[ωB97M-V//ωB97X-D3(BJ)] gaseous TeMe(NHtBu), name: (tert-butylamido)(methyl)tellurium (remark: not checked against measurements; the ion is at best metastable): IP_ad = 7.17 eV